Simulation summary

gaseous MoCl3Br2, name: dibromotrichloromolybdenum | ωB97M-V//ωB97X-D3(BJ) | energy change of the anion on relaxation from the neutral geometry -0.55 eV
gaseous SnCl4(py), name: tetrachloro(pyridine)tin | ωB97M-V//ωB97X-D3(BJ) | energy change of the anion on relaxation from the neutral geometry -1.32 eV
gaseous MoH(CO)4, name: tetracarbonylhydridomolybdenum | ωB97M-V//ωB97X-D3(BJ) | energy change of the anion on relaxation from the neutral geometry -0.83 eV
gaseous Ta(OEt)2, name: diethoxotantalum | ωB97M-V//ωB97X-D3(BJ) (remark: a ground state's spin is unsure) | energy change of the anion on relaxation from the neutral geometry -0.07 eV
gaseous SnCl(NMe2)2, name: chlorobis(dimethylamido)tin | ωB97M-V//ωB97X-D3(BJ) | energy change of the anion on relaxation from the neutral geometry -0.63 eV
gaseous Ni(OAc), name: (acetato)nickel | ωB97M-V//ωB97X-D3(BJ) (remark: a ground state's spin is unsure) | energy change of the anion on relaxation from the neutral geometry -0.04 eV
gaseous ReOF2, name: difluorooxorhenium | ωB97M-V//ωB97X-D3(BJ) (remark: a ground state's spin is unsure; spin-contaminated) | energy change of the anion on relaxation from the neutral geometry -0.28 eV
gaseous HfF4(OH2), name: aquatetrafluorohafnium | ωB97M-V//ωB97X-D3(BJ) | energy of the optimised anion (weakly bound fragments) relative to the anion at the neutral geometry -0.04 eV
gaseous XeF, name: xenon monofluoride | ωB97M-V//ωB97X-D3(BJ) | energy of the optimised anion (weakly bound fragments) relative to the anion at the neutral geometry -0.40 eV
gaseous VCp, name: (cyclopentadienyl)vanadium | ωB97M-V//ωB97X-D3(BJ) (remark: a ground state's spin is unsure) | energy change of the anion on relaxation from the neutral geometry 0.04 eV
gaseous XeF3, name: xenon trifluoride | ωB97M-V//ωB97X-D3(BJ) | energy change of the anion on relaxation from the neutral geometry -0.46 eV
gaseous Fe(C2Me2)(CO)3, name: (2-butyne)tricarbonyliron | ωB97M-V//ωB97X-D3(BJ) | energy change of the anion on relaxation from the neutral geometry -0.29 eV
gaseous IrF(NH2), name: amidofluoroiridium | ωB97M-V//ωB97X-D3(BJ) (remark: a ground state's spin is unsure; spin-contaminated) | energy change of the anion on relaxation from the neutral geometry -0.40 eV
gaseous Ni(MeCp)(OH), name: hydroxo(methylcyclopentadienyl)nickel | ωB97M-V//ωB97X-D3(BJ) | energy change of the anion on relaxation from the neutral geometry -0.32 eV
gaseous MoCl(CO)4, name: tetracarbonylchloromolybdenum | ωB97M-V//ωB97X-D3(BJ) | energy change of the anion on relaxation from the neutral geometry -0.33 eV
gaseous NH, name: imidogen | ωB97M-V//ωB97X-D3(BJ) | energy change of the anion on relaxation from the neutral geometry 0.00 eV
gaseous AlMe(acac), name: (acetylacetonato)(methyl)aluminium | ωB97M-V//ωB97X-D3(BJ) (remark: a ground state's spin is unsure) | energy change of the anion on relaxation from the neutral geometry -0.33 eV
gaseous NiI(NH2), name: amidoiodonickel | ωB97M-V//ωB97X-D3(BJ) | energy change of the anion on relaxation from the neutral geometry -0.02 eV